Computed values

| compound | space group | case | functional | result |
|---|---|---|---|---|
| Ni3N | P6322 | Sn substituting for Ni, 1 in 18 | HSE06 | electronic density of states near the Fermi level (within about 0.4 eV) 0.273 states/eV per atom |
| Hf3GaN | Cmcm | - | HSE06 | theoretical VBM–CBM gap 0.00 eV |
| Ba2NiOsO6 | Fm-3m | Y substituting for Ba, 1 in 8 | PBEsol | substitution energy -0.83 eV |
| CoAuSn2 | P-3m1 | Cu replacing Au, 25% Cu substitution | HSE06 | electronic density of states near the Fermi level (within about 0.4 eV) 0.412 states/eV per atom |
| double perovskite Bi2MnNiO6 | P21/c | neutral F interstitial, calculated in a cell of 40 atoms | r2SCAN | maximum host-atom displacement 0.733 Å |
| Y6Sc6ON11 | P-1 | close pair | HSE06 | theoretical widest band gap in the vicinity of the Fermi level 1.045 eV; theoretical highest occupied to lowest unoccupied eigenvalue gap 0.000 eV |
| Mg2Al2Se5 | P-3m1 | 2D form, number of layers: 2 | r2SCAN | theoretical VBM–CBM gap 1.94 eV |
| BaCuSn2 | Cmcm | (001) face, slab thickness = 6.9 Å | PBEsol | electronic density of states near the Fermi level (within about 0.2 eV) 0.830 states/eV per atom |
| InGaAl2Sb4 | P-42m | Ge replacing In, substituted fraction x = 1/6 | r2SCAN | unit cell dimension a 7.814 Å; c-axis length 3.183 Å; ⟨d⟩ from the doped site to its 6 NNs 2.917 Å; relative change in volume per atom -0.541 % |
| CdBiS2Cl | C2/m | - | GW (G0W0@r2SCAN) | theoretical widest band gap in the vicinity of the Fermi level 2.741 eV; theoretical highest occupied to lowest unoccupied eigenvalue gap 2.741 eV |
| Nb6Ru7 | R-3m | (10-11) face, slab thickness = 8.7 Å | r2SCAN | workfunction 4.02 eV |
| Hf4ZrC5 | I4/mmm | - | HSE06 | electronic density of states near the Fermi level (within about 0.2 eV) 0.091 states/eV per atom |